formula, symmetry, case, functional, remark, result
AlP, F-43m, "(111) surface, 19.0 Å slab, with a stepped cut in a cell of 7.74 × 7.74 Å at 60°, on one of the slab's two faces, for the P atom 0.06 Å below the outermost atom", DFT-r2SCAN, may depend on the slab's thickness, partial charge from Bader analysis -2.13 e; closest P-Al contact 2.398 Å
NZr(111) surface, No. 225, "15.9 Å thick slab, stepped cut, 6.49 × 6.49 Å surface cell, γ = 60°, N atom 2.34 Å below the topmost atom on one of the two faces", DFT-r2SCAN, r2SCAN probably overstates the clean faces' magnetism, partial charge from Bader analysis -2.12 e; closest N-Zr contact 2.255 Å; local magnetic moment 0.00 μ_B